According to ωB97X-D3(BJ), the transition state of the gas-phase protolysis ZrF4 + HBr → ZrBrF3 + HF (singlet path) has an imaginary-mode wavenumber (magnitude) of 507 1/cm and a Hirshfeld charge of the first reactant fragment of -0.06 e.

According to PBEsol ΔSCF on r2SCAN+rVV10 geometries, an N atom (bonded to C and Ta) of intact adsorbed Ta(NtBu)(NEt2)3 on clean NiSi(010) surface (indexed in Pnma with b as the shortest axis) (coverage 0.44 per nm²) (remark: its lab check passed, but had no case like this; the thin slab distorts; the surface is metastable, as it has a lower form; a charge-transfer final state, so the main line may lie higher) has a N 1s BE (vs. E_F, one-point calibration to experiment) of 397.42 eV.

At the PBEsol ΔSCF on r2SCAN+rVV10 geometries level, a surface Ir atom (bonded to 9 Ir, and to O and C of the adsorbate; 1.2 Å below the adsorbate-free surface's top heavy atom) beside intact adsorbed Co(CO)3(NO) on p(2×2)-O/Ir(111) (0.25 ML, fcc hollow) (coverage 0.98 per nm²) (remark: its lab check passed, but had no case like this; partly dissociated, with a bond stretched by over 18%; at best metastable, as a reacted form is lower) shows an Ir 4f7/2 BE (vs. E_F, one-point calibration to experiment) of 60.40 eV and a ΔBE(Ir 4f7/2) vs. the substrate peak of -0.40 eV.

According to r2SCAN+rVV10, W(CO)₆ on amorphous Al₂O₃ with fluorine at 7.2 per nm² (coverage 0.90 per nm², intact) (remark: one small patch, and a learned potential made the glass; the surface is metastable, as it has a lower form) has an E_def(surface) of 0.23 eV, a ΔE_def of the adsorbate of 0.11 eV, an interaction energy of the deformed adsorbate and surface of -1.30 eV and a nonlocal dispersion contribution to the adsorption energy of -0.40 eV.

According to LAK on r2SCAN geometries, an O atom (bonded to 3 Ga; 2.59 Å from the defect) at an O vacancy holding one H (charge -1; as H on metal; the missing O was bonded to 1 In and 2 Ga; nearest metals Ga at 1.6 Å, In at 1.7 Å, Ga at 2.1 Å, Ga at 3.2 Å and Ga at 3.8 Å) in amorphous In-Ga oxide (In:Ga = 1:2) (remark: such values missed their lab check; a learned potential made the glass; metals trap two of the electrons, and in HSE06 such forms are almost never as stable as charge +1) has a ¹⁷O quadrupole coupling C_Q (eQV_zz/h) of 4.87 MHz.

According to r2SCAN with semicore states, an O atom (bonded to 1 In, 1 Ga and 1 Zn at 1.85 to 2.13 Å) in amorphous In-Ga-Zn oxide (In:Ga:Zn = 4:1:1) (defect-free, quenched sample 6) (remark: such values missed their lab check; a learned potential made the glass) has a ¹⁷O quadrupole coupling C_Q (eQV_zz/h) of 4.23 MHz.

At the r2SCAN+rVV10 on rescaled rev-vdW-DF2 geometries level, Sc in place of one Ti atom 1.3 Å below the Al-terminated γ-TiAl(110) surface (indices of the four-atom cell) (remark: the same calculation in rev-vdW-DF2 missed its lab check on pure metals; the slab may have a lower magnetic state) shows a ΔE_sub (Sc from Sc(s), Ti to Ti(s)) of 0.12 eV and a segregation energy E_seg with respect to the same type of site at a depth of 4.2 Å (negative if this site is favoured) of -0.20 eV.

According to LAK on r2SCAN geometries, an O atom (bonded to 1 In, 1 Ga and 1 Zn at 1.86 to 2.10 Å) in amorphous mixed oxide of indium, gallium and zinc in the atomic proportions 2:3:1 (defect-free, quenched sample 8) (remark: such values missed their lab check; a learned potential made the glass) has a ¹⁷O quadrupole coupling C_Q (eQV_zz/h) of 4.38 MHz.

According to TASK on r2SCAN geometries, diamond (Fd-3m) with Ge on 3.12% of the C sites (5.5×10²¹ cm⁻³) (periodic array of neutral dopants, at the undoped r2SCAN lattice, no spin-orbit coupling) (remark: not checked against measurements) has an electron–dopant coupling strength (RMS matrix element × cell volume, Δk = 1.25 Å⁻¹, 0.34 eV from the CB edge) of 25 eV Å³.

At the G0W0@ωB97X-D3(BJ)//ωB97X-D3(BJ) level, gaseous CCl3O (name: trichloromethoxy radical) (remark: not checked against measurements) shows a binding energy of occupied level 1 counted down from the HOMO, degenerate levels counted once of 11.8 eV, a binding energy of occupied level 2 counted down from the HOMO, degenerate levels counted once of 11.9 eV, a binding energy of occupied level 3 counted down from the HOMO, degenerate levels counted once of 12.1 eV, a binding energy of occupied level 4 counted down from the HOMO, degenerate levels counted once of 12.4 eV, a binding energy of occupied level 5 counted down from the HOMO, degenerate levels counted once of 12.6 eV and a binding energy of occupied level 6 counted down from the HOMO, degenerate levels counted once of 12.9 eV.

According to HSE06 on r2SCAN geometries, a Ga atom (bonded to 4 O; 3.54 Å from the defect) at an O vacancy (charge 0; the missing O was bonded to 3 Ga; nearest metals Ga at 1.6 Å, Ga at 1.7 Å, Zn at 3.4 Å, Zn at 3.4 Å and Ga at 3.5 Å) in amorphous Ga-Zn oxide (Ga:Zn = 2:1) (remark: such values missed their lab check; a learned potential made the glass; includes a lasting rearrangement of the glass) has a ⁷¹Ga quadrupole coupling constant (C_Q) of 22.4 MHz.

According to ωB97M-V/SMD//B3LYP-D4 with no outer waters, the aqueous [WOCl₂(OH)₃]²⁻ ion (octahedral, doublet) has an ε_HOMO of -7.495 eV, a LUMO energy level (E_LUMO, potentially a diffuse state) of 0.804 eV, a continuum solvation free energy ΔG_solv of -805.9 kJ mol⁻¹ and a molecular dipole moment referenced to the center of mass of 1.65 D.

According to optB88-vdW//rev-vdW-DF2, Al(CH₃)₃Cl* dissociation into Al(CH₃)₃* and Cl* on Al-terminated Al₃Ta(110) with 8.6 preadsorbed C atoms per nm² (1.4 nm² cell) (remark: the same calculation in rev-vdW-DF2 missed its lab check on clean surfaces' barriers; the surface itself rearranges; the layer rearranges into a lower form than its reference; the layer has a lower arrangement that the search missed; counts from the reactant's rearranged layer; may include a further rebuilding of the surface) has a forward activation barrier from the adsorbed reactant of 0.40 eV.

According to PBEsol on r2SCAN geometries, solute Cu atoms in cubic NiSi₂ (space group Fm-3m) (rich limits set by the pure elements or spontaneous vacancies, ignoring other compounds) (remark: not checked against measurements) has a Q_int (equilibrium, Ni-rich, from the most stable site) of 4.34 eV and a Q_int (equilibrium, Si-rich, from the most stable site) of 3.66 eV.

According to CCSD(T)//ωB97X-D3(BJ), the gas-phase dissociative electron attachment e⁻ + GaBr3(SMe2) → GaBr2(SMe2) + Br⁻ (remark: not checked against measurements) has a thermochemical reaction threshold ΔE(0 K) of 0.53 eV.

According to HSE06, Sr on In's site in wurtzite InN (space group P63mc) (remark: an unsure finite-size correction; this method missed its lab check on levels) has a ZPL for capture of a valence-band hole (initial charge state -1) of 0.35 eV.